Calculated properties

Calculations on KAg2AsCl6 (R-3) with PBEsol yield a static dielectric constant of 16.6.
Calculations on KInC2O6 (R-3) with r2SCAN yield a static dielectric constant of 6.9.
With r2SCAN, we obtain for the barium copper silver oxide Ba2Cu3AgO4 (C2/m) ([010] axis strained uniaxially by +1%) a static dielectric constant of 15.6.
Calculations on the cesium potassium gold antimonide CsKAuSb (P21/m) (under an applied pressure of 2 GPa) with r²SCAN+D4 (remark: doubtful) yield a static dielectric constant of 10.2.